## CuPt-ordered GaAs0.5Sb0.5
PBEsol results
remark: doubtful
mean density of states in a window of roughly ±0.2 eV centred on E_F: 0.021 states/eV per atom

## IrMoS4, 2D slab
PBE results
mean density of states in a window of roughly ±0.2 eV centred on E_F: 0.321 states/eV per atom
DOS spin polarization near E_F: 51.79 %
highest spin magnetic moment among all atomic sites: 0.613 Bohr magnetons

## omega-hafnium metal
PBE results
mean density of states in a window of roughly ±0.2 eV centred on E_F: 0.796 states/eV per atom

## MnCo4Ni3 (space group P-4m2), -1.6% biaxial strain in the (100) plane
PBEsol results
mean density of states in a window of roughly ±0.2 eV centred on E_F: 1.207 states/eV per atom
DOS spin polarization near E_F: -22.38 %
highest spin magnetic moment among all atomic sites: 2.576 Bohr magnetons
E_strain: 4.699 meV atom⁻¹
average in-plane stress (tensile positive): -4.578 GPa

## FePtNi6 (space group P4/mmm)
PBEsol results
mean density of states in a window of roughly ±0.2 eV centred on E_F: 1.249 states/eV per atom
DOS spin polarization near E_F: -61.53 %
highest spin magnetic moment among all atomic sites: 2.808 Bohr magnetons

## AgGaO2 (silver gallate) (space group #156)
PBE+D3(BJ) results
remark: doubtful
mean density of states in a window of roughly ±0.2 eV centred on E_F: 0.140 states/eV per atom

## HfZrTiN3 (space group P3m1)
revPBE results
remark: doubtful: the k-mesh, or the interpolation on it, may be too coarse
mean density of states in a window of roughly ±0.2 eV centred on E_F: 0.342 states/eV per atom

## TaHfN (space group P4/nmm)
PBE results
mean density of states in a window of roughly ±0.2 eV centred on E_F: 0.469 states/eV per atom
G_VRH: 78.38 GPa
isotropic Young's modulus in the Voigt–Reuss–Hill (VRH) scheme: 208.8 GPa
elastic constant C11: 354.1 GPa
elastic constant C12: 160.5 GPa
elastic constant C13: 145.4 GPa

## InTaSe4 (space group #187), external pressure of 1 GPa
r2SCAN+D3(BJ) results
mean density of states in a window of roughly ±0.2 eV centred on E_F: 0.752 states/eV per atom

## Co2NCl (space group #156)
PBEsol results
mean density of states in a window of roughly ±0.2 eV centred on E_F: 0.979 states/eV per atom
mean carrier speed at the Fermi energy: 1.458 10⁵ m/s
DOS spin polarization near E_F: -37.64 %
highest spin magnetic moment among all atomic sites: 1.601 Bohr magnetons

## AuCuSn8 (space group #21)
r²SCAN results
remark: doubtful
mean density of states in a window of roughly ±0.2 eV centred on E_F: 0.415 states/eV per atom

## Cu2GeTe3 (copper germanium telluride) (space group #44), (100) in-plane biaxial strain of -2%
PBE results
mean density of states in a window of roughly ±0.2 eV centred on E_F: 0.203 states/eV per atom

## Sc2AlAs3 (space group #187)
PBE results
mean density of states in a window of roughly ±0.2 eV centred on E_F: 0.194 states/eV per atom

## ScInGe (space group #216)
vdW-DF-cx results
mean density of states in a window of roughly ±0.2 eV centred on E_F: 0.985 states/eV per atom
mean carrier speed at the Fermi energy: 4.178 10⁵ m/s

## SnZrS2Te2, 2D slab, isotropic in-plane strain of +0.75%
rev-vdW-DF2 results
mean density of states in a window of roughly ±0.2 eV centred on E_F: 0.294 states/eV per atom
E_strain: 1.053 meV atom⁻¹
avg. in-plane σ_2D (tension > 0): 0.488 N/m

## MoNi (space group #123), (001) in-plane biaxial strain of +1.6%
PBEsol results
mean density of states in a window of roughly ±0.2 eV centred on E_F: 1.015 states/eV per atom
mean carrier speed at the Fermi energy: 3.979 10⁵ m/s
E_strain: 5.782 meV atom⁻¹
average in-plane stress (tensile positive): 5.134 GPa

## CoBC (space group #187), external pressure of 3 GPa
PBE results
mean density of states in a window of roughly ±0.2 eV centred on E_F: 0.994 states/eV per atom
mean carrier speed at the Fermi energy: 1.965 10⁵ m/s
DOS spin polarization near E_F: -86.21 %
highest spin magnetic moment among all atomic sites: 1.557 Bohr magnetons

## KSnH3 (space group #221)
LDA results
remark: doubtful
mean density of states in a window of roughly ±0.2 eV centred on E_F: 0.218 states/eV per atom

## PdNi3Ge4 (space group #6), (010) in-plane biaxial strain of -0.8%
LDA results
mean density of states in a window of roughly ±0.2 eV centred on E_F: 0.276 states/eV per atom
E_strain: 0.630 meV atom⁻¹
average in-plane stress (tensile positive): -1.022 GPa

## ordered Hf0.5Ti0.5N (space group #123)
RPBE results
mean density of states in a window of roughly ±0.2 eV centred on E_F: 0.439 states/eV per atom
mean carrier speed at the Fermi energy: 6.953 10⁵ m/s

## MgAl2 (space group #227), (001) in-plane biaxial strain of +1.5%
PBEsol results
mean density of states in a window of roughly ±0.2 eV centred on E_F: 0.353 states/eV per atom
E_strain: 2.113 meV atom⁻¹
average in-plane stress (tensile positive): 1.395 GPa

## ordered In0.5Al0.5As (space group #38)
PBEsol results
mean density of states in a window of roughly ±0.2 eV centred on E_F: 0.514 states/eV per atom
mean carrier speed at the Fermi energy: 6.450 10⁵ m/s

## Th2Sn3Bi3 (space group #166), -3% axial strain in the [0001] direction
r²SCAN results
remark: doubtful
mean density of states in a window of roughly ±0.2 eV centred on E_F: 0.599 states/eV per atom
E_strain: 6.377 meV atom⁻¹

## SmPtSi3 (space group #107), (001) in-plane biaxial strain of -1%
PBE results
mean density of states in a window of roughly ±0.2 eV centred on E_F: 1.738 states/eV per atom
DOS spin polarization near E_F: 84.06 %
highest spin magnetic moment among all atomic sites: 5.390 Bohr magnetons
E_strain: 1.890 meV atom⁻¹
average in-plane stress (tensile positive): -1.643 GPa